DFT results

DFT (r2SCAN) gives La2Ir3GaGe4 (P-4m2) a formation energy from the elements of -0.76 eV atom⁻¹.
DFT (r2SCAN) gives La6CoIrPt2 (R3) a formation energy from the elements of -0.66 eV atom⁻¹.
r²SCAN+rVV10 gives Cs3CrSe2S2 (Fmm2, orthorhombic) a formation energy from the elements of -1.10 eV atom⁻¹.
DFT (r2SCAN) gives L21 Ru2NbAl a formation energy from the elements of -0.75 eV atom⁻¹.
DFT (r2SCAN) predicts that Nd2H2SeS (P-3m1, trigonal) has a formation energy from the elements of -1.72 eV atom⁻¹.
DFT (r2SCAN) predicts that the Hf-Zr-Cu-Sn compound HfZrCu2Sn4 (P4mm, tetragonal) has a formation energy from the elements of -0.27 eV atom⁻¹.
DFT (r2SCAN) gives the Pd-Ag-Al compound Pd9AgAl2 (P4/mmm, tetragonal) a formation energy from the elements of -0.41 eV atom⁻¹.
DFT (r2SCAN) gives the Mg-Rh-Ag compound Mg3Rh2Ag2 (Cmmm, orthorhombic) a formation energy from the elements of -0.31 eV atom⁻¹.
DFT (r2SCAN) predicts that Gd2OSe2 (Pnma, orthorhombic) has a formation energy from the elements of -2.74 eV atom⁻¹.
DFT (r2SCAN) gives Zr3Ir2PdZn2Al (Amm2, orthorhombic) a formation energy from the elements of -0.81 eV atom⁻¹.
r²SCAN+U predicts that MgCoMn3O8 (R-3m) has a formation energy from the elements of -1.95 eV atom⁻¹.
r²SCAN+rVV10 gives Rb3YU2Te6 (rubidium yttrium uranium telluride) (C2/m, monoclinic) a formation energy from the elements of -1.38 eV atom⁻¹.
DFT (r2SCAN) gives LaMgNiGe2 (lanthanum magnesium nickel germanide) (P4/nmm, tetragonal) a formation energy from the elements of -0.72 eV atom⁻¹.
DFT (r2SCAN) gives the Ca-Cu-Ga compound CaCuGa (Pnma, orthorhombic) a formation energy from the elements of -0.38 eV atom⁻¹.
DFT (r2SCAN) gives Dy2PtAl6Si4 (dysprosium platinum aluminum silicide) (R-3m, rhombohedral) a formation energy from the elements of -0.58 eV atom⁻¹.
r²SCAN+rVV10 predicts that Fr2ThI6 (francium thorium iodide) (Fm-3m, cubic) has a formation energy from the elements of -1.62 eV atom⁻¹.
DFT (r2SCAN) gives Hf2Ru3Si4 (C2/c) a formation energy from the elements of -0.87 eV atom⁻¹.
DFT (r2SCAN) gives the Sc-Mg-Rh-Pt compound ScMgRhPt (F-43m, cubic) a formation energy from the elements of -1.01 eV atom⁻¹.
r²SCAN+U gives Li5Cr3(PO4)4 (P1) a formation energy from the elements of -2.51 eV atom⁻¹.
DFT (r2SCAN) gives CuHgF3 (copper mercury fluoride) (P-1, triclinic) a formation energy from the elements of -1.59 eV atom⁻¹.
r²SCAN+rVV10 predicts that NiPdS4 (C2/c) has a formation energy from the elements of -0.26 eV atom⁻¹.
DFT (r2SCAN) predicts that the Rh-Zn compound RhZn7 (Fm-3m, cubic) has a formation energy from the elements of -0.18 eV atom⁻¹.
r²SCAN+U gives Ba3Fe2GaO9 (barium iron gallium oxide) (P-3m1, trigonal) a formation energy from the elements of -2.19 eV atom⁻¹.
r²SCAN+rVV10 predicts that CuC5NH5Cl3 (P-1, triclinic) has a formation energy from the elements of -0.31 eV atom⁻¹.